Simulation summary

Sn2S3Te in P3m1, Bi substituting for Te, 1 in 4
functional: PET-MAD-S 1.6 (machine-learned potential)
remark: doubtful: it includes the strain energy of another functional's geometry
substitution energy: 0.26 eV

B2 Ta1 in No. 164, Cu(Ta) defect, sublattice concentration 1/18
functional: r²SCAN+SOC
substitution energy: 1.95 eV

Ca1 Cu1 Sc1 Se3 in No. 63, Pt(Cu) defect, sublattice concentration 1/6
functional: DFT (PBEsol)
substitution energy: 0.81 eV

F5 Fe1 H2 K2 O1 in No. 15, Sr(K) defect, sublattice concentration 1/8
functional: r²SCAN+rVV10
substitution energy: -2.82 eV

C2 Ta1 V1 in No. 143, Mo(Ta) defect (site 3 of 3), sublattice concentration 1/9
functional: DFT (PBEsol)
substitution energy: 0.45 eV

TaCoSi in F-43m, Zr substituting for Ta, 1 in 8
functional: r²SCAN+SOC
substitution energy: 0.32 eV

Au4 Ba2 Ga3 Sn1 in No. 21, In(Au) defect (site 2 of 3), sublattice concentration 1/12
functional: DFT (PBEsol)
substitution energy: 0.38 eV

Al5 Co1 Cu2 Ru2 in No. 99, Ni(Co) defect, sublattice concentration 1/4
functional: DFT (PBEsol)
substitution energy: -0.18 eV

La2Co5B4 in Fmmm, Rh substituting for Co (site 2 of 3), 1 in 15
functional: r2SCAN meta-GGA
substitution energy: -0.68 eV

Al2 Mg1 Se4, In(Al) defect in a sheet, sublattice concentration 1/8
functional: HSE06 hybrid DFT
remark: doubtful: it includes the strain energy of another functional's geometry
substitution energy: 0.85 eV

mitrofanovite Pt3Te4, In(Pt) defect (next to 6 Te), sublattice concentration 1/12
functional: MACE-MPA-0 (machine-learned potential)
substitution energy: 0.96 eV

tetragonal Pb3O4, Mo(Pb) defect (3-fold site), sublattice concentration 1/12
functional: MS2
remark: doubtful: it includes the strain energy of another functional's geometry
substitution energy: -2.79 eV

Mg5PdAl in P4/mmm, Sn substituting for Mg (14-fold site), 1 in 20
functional: HSE06 hybrid DFT
substitution energy: 0.13 eV

pyrite-type SiN2, substitutional vanadium on the silicon site, sublattice concentration 1/16
functional: r2SCAN meta-GGA
substitution energy: 2.39 eV

Hf3 Se6 Te2 Ti1 in No. 10, Sb(Se) defect (next to 3 Hf), sublattice concentration 1/24
functional: r2SCAN meta-GGA
remark: doubtful: it includes the strain energy of another functional's geometry
substitution energy: 2.65 eV

C5 Ta2 W1 Zr2 in No. 12, O(C) defect (next to 3 Ta and 3 Zr), sublattice concentration 1/15
functional: DFT (PBEsol)
substitution energy: -3.25 eV

Ba2 Bi2 O7 in No. 74, Rb(Ba) defect (site 2 of 2), sublattice concentration 1/8
functional: DFT (PBEsol)
substitution energy: 4.61 eV

EuBrI in Pnma, Cl substituting for Br, 1 in 8
functional: PET-OMat-S (machine-learned potential)
substitution energy: -0.57 eV

VSe in Cmcm, Co substituting for V, 1 in 16
functional: DFT-LDA
remark: doubtful: it includes the strain energy of another functional's geometry
substitution energy: 0.91 eV

A15 V3Au, La(V) defect, sublattice concentration 1/24
functional: HSE06 hybrid DFT
substitution energy: 2.85 eV

Heusler Co2FeSi, Pb(Si) defect, sublattice concentration 1/8
functional: HSE06 hybrid DFT
substitution energy: 3.42 eV

Ni7Si in Fm-3m, Ge substituting for Si, 1 in 4
functional: rVV10
substitution energy: 0.64 eV

Ir3 Ru1 in No. 194, Cr(Ru) defect, sublattice concentration 1/6
functional: r2SCAN meta-GGA
remark: doubtful: a missing or small moment may come from starting with too little spin, or none
substitution energy: -0.64 eV

B1 W1 in No. 15, F(B) defect, sublattice concentration 1/14
functional: HSE06 hybrid DFT
substitution energy: 2.26 eV